{"formula": "Ga5Ba3KSe10Cl2", "sg": "P1", "xc": "G₀W₀@r2SCAN (with r2SCAN's spin-orbit coupling added)", "calculated direct QP gap (G₀W₀+SOC) [eV]": 3.93, "lowest direct bandgap relative to the fundamental bandgap (one-shot GW with spin-orbit interaction) [eV]": 0.04}
{"formula": "Hf3MgN", "sg": "Cmcm", "xc": "r²SCAN", "Wulff shape elongation": 1.14, "ECS flatness": 1.13, "Wulff area fraction of the main facet family [%]": 22, "mean specific surface energy of the Wulff polyhedron [J/m^2]": 1.79, "formation energy E_f of 5 nm NPs [eV atom⁻¹]": -0.488, "sphericity (Wulff construction)": 0.94}
{"formula": "KNa3Al4Te6", "sg": "C2/m", "xc": "r²SCAN", "ΔEf [eV atom⁻¹]": -0.8}
{"formula": "Bi2Ge3Se6", "sg": "R3m", "xc": "r2SCAN+D4", "B0 [GPa]": 29}
{"formula": "Ba3PdV4P8O32", "sg": "P1", "xc": "HSE06", "remark": "the magnetic order is undecided", "net magnetic moment μ [Bohr magnetons per atom]": 0.1}
{"formula": "Al4La4BaLi10SiO20", "sg": "I-42m", "xc": "HSE06", "theoretical density [g/cc]": 4.44, "energy relative to competing phases [meV per atom]": 35}
{"formula": "GaLa3C(100) slab", "sg": "Pnma", "xc": "r²SCAN", "vacuum work function [eV]": 2.1}
{"formula": "Hf29MnN40", "sg": "C2/m", "xc": "r²SCAN", "remark": "the magnetic order is undecided", "maximum local magnetic moment [μ_B]": 2.77, "Js [T]": 0.04, "energy by which FM order is favored over the best competing order [meV per magnetic atom]": 0.0}
{"formula": "Tl2Hf4C3", "sg": "R-3m", "case": "nonmagnetic calculation", "xc": "r²SCAN", "theoretical density [g/cc]": 12.93, "E_coh [eV atom⁻¹]": 6.60, "DOS(EF) [per eV per atom]": 0.303}
{"formula": "TiZrN2", "sg": "R-3m", "xc": "r²SCAN", "rigidity modulus [GPa]": 167, "Young modulus [GPa]": 415}
{"formula": "ScLuNa2O4", "sg": "C2/m", "xc": "r2SCAN+rVV10", "mean atomic volume [A^3/atom]": 12}
{"formula": "AgPd6Ca", "sg": "P4/mmm", "xc": "r²SCAN", "rigidity modulus [GPa]": 40, "Young modulus [GPa]": 108}
{"formula": "La6SnTe7", "sg": "P21", "case": "(102) surface", "xc": "r²SCAN", "Ead (intact H2, r2SCAN) [eV]": -0.20}
{"formula": "GaKGeSe4", "sg": "I-4", "xc": "r2SCAN+rVV10", "energy relative to competing phases [meV per atom]": 70}
{"formula": "Al2Hg3Mg2Li2S9(010) slab", "sg": "Cm", "xc": "r2SCAN+rVV10", "surface formation energy [J/m^2]": 0.5}
{"formula": "Sn3S2O24Se4", "sg": "P21/c", "xc": "r2SCAN+rVV10", "conduction-band effective mass [m_0]": 0.56}